GGA-PBEsol gives Cu3Au-type TiIr3 ((001) in-plane biaxial strain of -1%) (remark: without LO-TO splitting) a maximum zone-center phonon frequency (no LO-TO splitting) of 226 cm-1. HSE gives AlIn3S4Se2 in Cm, No. 8 (remark: doubtful: it includes the strain energy of another functional's geometry) an energy relative to the composition-weighted average of In2S2Se and Al2S2Se in their I41md forms of -3.017 meV atom⁻¹. optPBE-vdW predicts that Mg3Cu6Al2Ga in C2/m has a density of electronic states g(E) within roughly 0.4 eV on either side of the Fermi level of 0.269 states/eV per atom and an energy relative to the composition-weighted average of MgCu2Ga and MgCu2Al in their P4/mmm forms of 4.122 meV atom⁻¹. GGA-PBEsol gives Zn4TeSe3 in P-43m, No. 215 a birefringence Δn (ne − no) of 0.000.